Computed values

At the LDA level, the (100) surface of Ag2ZnSiO4 (I-4) (4.9 Å film) (remark: doubtful: it includes the strain energy of another functional's geometry) shows an E_surf of 1.03 J/m².
At the PBEsol+DMFT level, rhombohedral nickel monotelluride (R3m) shows a largest paramagnetic-state d-shell local moment at long times of 0.088 μB, a largest unscreened (instantaneous) d-shell local moment of 0.989 μB and a mass enhancement m*/m of 1.297.